ordered Ga0.5Al0.5P0.5Sb0.5 (No. 115), neutral P_Ga center, 32-atom cell by HSEsol -> calculated gap between filled and empty levels 0.000 eV
ordered In0.75Al0.25As0.5Sb0.5 (No. 156), Ge_Sb center (site 2 of 2), 1 in 8 by HSE06 -> calculated gap between filled and empty levels 0.000 eV
powellite (CaMoO4), Pt_Mo center, 1 in 4 by HSE06 -> calculated gap between filled and empty levels 1.699 eV, net spin moment of the cell 2 μB, largest spin moment on one atom 0.650 μB
InN (F-43m) by optB86b-vdW -> calculated gap between filled and empty levels 0.000 eV